DFT results

Cd2SeS (P3m1), 3 + 3 superlattice by LDA => calculated energy band gap 0.4 eV
NaBC (P63/mmc), +3% biaxial strain in the (0001) plane by TM => strain-induced change in total energy 27.52 meV/atom, average in-plane stress (σ_xx + σ_yy)/2 (tensile > 0) 15.11 GPa
Ba3CuAg2O6 (C2/m, No. 12) by PBEsol => formation energy from the elements -1.6 eV/atom
Ba2AgAuO4 (C2/m), +3.38% shear strain between [100] and [001] by rev-vdW-DF2 => strain-induced change in total energy 2.494 meV/atom, shear stress 1.295 GPa
AuIn (Pm-3m, No. 221) by HSE06 (remark: without LO-TO splitting) => highest optical phonon frequency at Γ 77 1/cm
SrMgAuSiGe (C2221, No. 20) by PBEsol => polycrystalline longitudinal elastic wave velocity v_l 4.374 km/s, v_t (polycrystal) 2.549 km/s, θ_D from elastic constants 307.1 K
Hf3PdAg2 (P4/mmm, No. 123) by r2SCAN => volume per atom 19 Å³ per atom
ZnGeN2 (R-3m, No. 166), constrained to the ZnSiN2 lattice by r2SCAN => average distance from each atom to its closest neighbor 2.006 Å, ⟨d⟩ from the Ge site to its 6 NNs 1.963 Å
Cu2HgSiS4 (Pc, No. 7), +3% shear deformation between [001] and [010] by r2SCAN => lowest Γ-point phonon frequency excluding acoustic modes (imaginary reported as negative) 38.40 1/cm
Ti2HfNi (P4/mmm, No. 123) by PBEsol => electronic density of states near the Fermi level (within about 0.2 eV) 0.964 states/eV per atom, ⟨v_F⟩ 2.684 10⁵ m/s, G_Hill 61.05 GPa, E_Hill 159.3 GPa, second-order elastic constant C11 230.4 GPa, second-order elastic constant C12 83.86 GPa
IrRu (R-3m, No. 166) by LDA => product of resistivity and electron mean free path in the ab plane 3.811 10⁻¹⁶ Ω m², ρ_0λ along c 4.285 10⁻¹⁶ Ω m²
SrAgSn (P63/mmc, No. 194), constrained to the BaAgSn lattice by PBEsol => average distance from each atom to its closest neighbor 3.040 Å, ⟨d⟩ from the Sr site to its 12 NNs 3.652 Å